r²SCAN+rVV10 predicts that Nd2GaSe (Cmcm) has a free path beyond which half of the heat is carried at 300 K by the Boltzmann equation in r2SCAN of 48.1 nm and a share of the heat-carrying phonons' scattering that is by four-phonon collisions at 300 K by the Boltzmann equation in r2SCAN of 7.7 %.
r²SCAN+rVV10 gives Ga4GeBi2Te (I-42m) a free path beyond which half of the heat is carried at 300 K by the Boltzmann equation in r2SCAN of 174.8 nm and a share of the heat-carrying phonons' scattering that is by four-phonon collisions at 300 K by the Boltzmann equation in r2SCAN of 13.1 %.
r²SCAN+rVV10 gives Bi2OSe2 (P4/nmm) a free path beyond which half of the heat is carried at 300 K by the Boltzmann equation in r2SCAN of 5.3 nm, a mean lattice thermal conductivity with one isotope of each element at 300 K by the Boltzmann equation in r2SCAN of 1.85 W/(m K), a share of the heat-carrying phonons' scattering that is by four-phonon collisions at 300 K by the Boltzmann equation in r2SCAN of 14.9 % and a lattice thermal conductivity in its best direction at 300 K by the Boltzmann equation in r2SCAN of 2.56 W/(m K).
r²SCAN+rVV10 gives chromium selenide bromide (Pmmn) a free path beyond which half of the heat is carried at 300 K by the Boltzmann equation in r2SCAN of 26.8 nm and a share of the heat-carrying phonons' scattering that is by four-phonon collisions at 300 K by the Boltzmann equation in r2SCAN of 10.0 %.
DFT (r2SCAN) gives PbZn2GeAs4 (I-4) a free path beyond which half of the heat is carried at 300 K by the Boltzmann equation in r2SCAN of 195.6 nm and a share of the heat-carrying phonons' scattering that is by four-phonon collisions at 300 K by the Boltzmann equation in r2SCAN of 8.1 %.
DFT (r2SCAN) predicts that GaLa3Te2 (Fddd) has a free path beyond which half of the heat is carried at 300 K by the Boltzmann equation in r2SCAN of 38.2 nm and a share of the heat-carrying phonons' scattering that is by four-phonon collisions at 300 K by the Boltzmann equation in r2SCAN of 10.8 %.
DFT (r2SCAN) gives La4Al2O9 (P21/c) a free path beyond which half of the heat is carried at 300 K by the Boltzmann equation in r2SCAN of 35.4 nm and a share of the heat-carrying phonons' scattering that is by four-phonon collisions at 300 K by the Boltzmann equation in r2SCAN of 10.0 %.
DFT (r2SCAN) predicts that Fe5P4O16 (P-1) has a free path beyond which half of the heat is carried at 300 K by the Boltzmann equation in r2SCAN of 24.6 nm and a share of the heat-carrying phonons' scattering that is by four-phonon collisions at 300 K by the Boltzmann equation in r2SCAN of 15.0 %.